DFT results

With PBEsol ΔSCF on r2SCAN+rVV10 geometries, we obtain for a surface Hf atom (bonded to 4 F and 4 O; 2.2 Å below the adsorbate-free surface's top heavy atom) beside intact adsorbed H2O on surface-fluorinated (-111)-oriented monoclinic HfO2 (fluorine areal density 18.3 nm⁻²) (adsorbate coverage of 0.76 per nm²) (remark: its lab check passed, but had no case like this; the surface is metastable, as it has a lower form; a bond of the surface opens; less sure for a transition metal in a compound) a Hf 4f7/2 chemical shift referenced to the substrate's own Hf 4f7/2 line of 1.08 eV.